* CNScTi(11-20) surface in R3m, thickness t = 6.2 Å: PBE conduction band minimum below the vacuum level 3.4 eV
* AlNbO4 in Pbcn, (010) surface, 11.3 Å film: r2SCAN+rVV10 conduction band minimum below the vacuum level 4.0 eV
* YTaO4 (yttrium tantalate) in P2_1, N-on-O substitution (next to 3 O, 2 Ta and 2 Y), substituted fraction x = 1/16: optB86b-vdW (remark: doubtful: it includes the strain energy of another functional's geometry) ΔE_sub 5.2 eV
* YScInN3 in Imm2, (010) surface, 7.0 Å film: r2SCAN surface energy γ 1.1 J m⁻²